Calculated properties

## Hf2Ni [I4/mcm]
DFT (r2SCAN) results
magnetic moment: 0.00 Bohr magnetons per atom

## hexagonal CaCuAs [No. 194]
DFT (r2SCAN) results
magnetic moment: 0.00 Bohr magnetons per atom

## monoclinic Ag3InF6 [No. 14]
DFT (r2SCAN) results
magnetic moment: 0.00 Bohr magnetons per atom

## Sr2CoSbO6 [P-1]
DFT (r2SCAN) results
remark: the magnetic order is undecided
magnetic moment: 0.00 Bohr magnetons per atom

## tetragonal Er2NiTe2 [No. 115]
DFT (r2SCAN) results
remark: 4f moments left out
magnetic moment: 0.00 Bohr magnetons per atom

## B2 YAg
DFT (PBE) results
magnetic moment: 0.00 Bohr magnetons per atom

## HoAl3 [Pm-3m]
DFT (r2SCAN) results
remark: 4f moments left out
magnetic moment: 0.00 Bohr magnetons per atom

## monoclinic WAs2 [No. 12]
DFT (PBEsol) results
magnetic moment: 0.00 Bohr magnetons per atom

## cubic Cs2GeF6 [No. 225]
DFT (r2SCAN) results
magnetic moment: 0.00 Bohr magnetons per atom

## trigonal Mg2CdF6 [No. 162]
DFT (r2SCAN) results
magnetic moment: 0.00 Bohr magnetons per atom

## Zn2SiSe4 [I-4]
r2SCAN+rVV10 results
magnetic moment: 0.00 Bohr magnetons per atom

## BaSO4 [R3m]
DFT (r2SCAN) results
magnetic moment: 0.00 Bohr magnetons per atom

## LaOI [P4/nmm]
r2SCAN+rVV10 results
magnetic moment: 0.00 Bohr magnetons per atom

## BaSc4Au3Sb [P4/nmm]
DFT (r2SCAN) results
magnetic moment: 0.00 Bohr magnetons per atom

## orthorhombic Y2Ni2Pb [No. 65]
r2SCAN+rVV10 results
magnetic moment: 0.00 Bohr magnetons per atom

## monoclinic Na3ScBr6 [No. 14]
r2SCAN+rVV10 results
magnetic moment: 0.00 Bohr magnetons per atom

## orthorhombic EuNiSi2 [No. 63]
DFT (r2SCAN) results
magnetic moment: 0.00 Bohr magnetons per atom

## rhombohedral BiSbBr6 [No. 146]
HSE06+D3 results
magnetic moment: 0.00 Bohr magnetons per atom

## hexagonal RhTe [No. 194]
r2SCAN+rVV10 results
magnetic moment: 0.00 Bohr magnetons per atom

## trigonal IrGaGe3 [No. 152]
DFT (r2SCAN) results
magnetic moment: 0.00 Bohr magnetons per atom

## monoclinic BiBr3 [No. 12]
optB86b-vdW results
magnetic moment: 0.00 Bohr magnetons per atom

## Ca2Zr3S8 [R-3m]
DFT (r2SCAN) results
magnetic moment: 0.00 Bohr magnetons per atom

## ZnGaTeI [P-3m1]
r2SCAN+rVV10 results
magnetic moment: 0.00 Bohr magnetons per atom

## tetragonal ScZrNi2Sn2 [No. 115]
DFT (r2SCAN) results
magnetic moment: 0.00 Bohr magnetons per atom